Computed values

The initial uptake of GeCl4 with no inhibitor on pristine p(2×2) Si(100) with tilted dimers versus an amorphous SiO2 surface with a coverage of 4.1 OH per nm² (precursor at 10 Pa) was studied in transition-state theory on optB88-vdW//r2SCAN+rVV10 (no better than guessing on published processes) (remark: r2SCAN+rVV10 missed its lab check on sticking probabilities; first steps on ideal surfaces, not a film's selectivity; one patch of a glass that a learned potential made; the reference surface relaxed to a lower form; the slab has a lower form; this approach missed its lab check on selectivity; uptake on SiO2 may be too high; uptake on bare Si may be too low), where its log10 of the uptake rate on bare Si over that on SiO2 (400 °C) equals 6.3, its log10 of the uptake rate on bare Si over that on SiO2 (500 °C) equals 5.7 and its log10 of the uptake rate on bare Si over that on SiO2 (600 °C) equals 5.2.